Simulation summary

Calculations on a surface Ru atom (bonded to 9 Ru, and to O and C of the adsorbate; level with the adsorbate-free surface's top heavy atom) beside reacted W(CO)6 (split into C5O5W (on Ru) and CO (on Ru)) on uncovered (0001) face of ruthenium (adsorbed at a surface density of 0.99 × 10¹⁴ per cm²) with r2SCAN ΔSCF on r2SCAN+rVV10 geometries (remark: its lab check passed, but had no case like this; other products may be lower) yield a core-level Ru 3d5/2 binding energy (from the Fermi level, calibrated to one measured line) of 279.86 eV, a core-level Ru 3d5/2 binding-energy shift (relative to the substrate's own line) of -0.13 eV, an initial-state part of the Ru 3d5/2 shift (relative to the substrate's own line) of -0.09 eV and a final-state (screening) part of the Ru 3d5/2 shift (relative to the substrate's own line) of -0.04 eV.

With RPBE ΔSCF on r2SCAN+rVV10 geometries, we obtain for a surface Ru atom (bonded to 6 Al and 4 Ru, and to Hf of the adsorbate; 0.1 Å below the adsorbate-free surface's top heavy atom) beside reacted HfCl4 (split into Cl3Hf (on Al and Ru) and Cl (on Al and Ru)) on bare RuAl(110) (coverage 1.00 per nm²) (remark: its lab check passed, but had no case like this; its calibration, in a metal, may not carry over; other products may be lower) a core-level Ru 3d5/2 binding energy (from the Fermi level, calibrated to one measured line) of 278.85 eV.